Computed values

formula; space group; method; result
LiMn2P2; I4/mmm, no. 139; PBEsol; volume 12.9 Å³/atom
ScMoBe4; P-6m2, no. 187; rev-vdW-DF2; "density 4.29 g/cm³; density of states at the Fermi energy 0.757 per eV per atom"